Calculated properties

With LDA, we obtain for CdSn₂I₃Br₃ [Cm, No. 8] (remark: doubtful: it includes the strain energy of another functional's geometry) an energy of mixing from CdSn2I6 and CdSn2Br6 in the C2/m structure of 17.27 meV/atom.
Calculations on SrAgIn₂ [R3m, No. 160] with PBEsol yield a resistivity at 300 K of 29 μΩ cm.
Calculations on Ge5C [Imm2] with r²SCAN yield a density of states within about 0.2 eV of the Fermi level of 0.048 states/eV per atom.
With PET-MAD-S 1.6 (machine-learned potential), we obtain for ordered Mg₀.₆Zn₀.₄S₀.₂Te₀.₈ [Cm, No. 8] (keeping the Cd₃Zn₂STe₄ lattice) a lowest optical phonon at the zone centre (negative if imaginary) of 45.25 cm⁻¹.
Calculations on KNaAsH [P3m1, No. 156] with PBEsol yield a hole mass (harmonic mean over directions) of 0.866 m_e, a shear modulus (Hill average) of 8.73 GPa, a Young's modulus (Hill average) of 22.39 GPa, an elastic constant C11 of 42.73 GPa and an elastic constant C12 of 16.70 GPa.
When unstrained CdS (wurtzite, P63mc) is measured, the band gap is 2.41 eV (300 K). Calculations on B1 cadmium monosulfide (biaxially strained by +0.5% in the (110) plane) with HISS yield a calculated band gap of 1.6 eV.
Calculations on Rh₃PtGa₂ [P2/m, No. 10] with HISS (remark: without LO-TO splitting) yield a highest zone-center phonon of 254 cm-1.
With PBEsol, we obtain for CdHg₂TeSSe [P2₁, No. 4] a shear modulus (Hill average) of 14.28 GPa, a Young's modulus (Hill average) of 39.11 GPa, a highest zone-centre vibration of the computed cell of 264.8 cm⁻¹, an energy of mixing from CdHg2S2Se and CdHg2Te2Se in the Cmc21 structure of 5.605 meV/atom, a Poisson's ratio (Hill average) of 0.370 and a longitudinal speed of sound in a polycrystal of 3.109 km/s.
Calculations on WNi₂ [Immm, No. 71] (biaxially strained by +1% in the (001) plane) with PBEsol yield a calculated band gap of 0.0 eV.
Calculations on Sn₂TiS₂Se₄ [P3̄m1, No. 164] (biaxially strained by +1.5% in the (0001) plane) with MACE-MPA-0+D3(BJ) (machine-learned potential) yield a lowest optical phonon at the zone centre (negative if imaginary) of 17.77 cm⁻¹.
Calculations on NaF2H [P63/mmc] with QSGW yield a calculated band gap of 13.8 eV.
With r²SCAN+rVV10, we obtain for TaNi₂Ag [P4/mmm, No. 123] (keeping the VNi₂Ag lattice) a calculated band gap of 0.0 eV.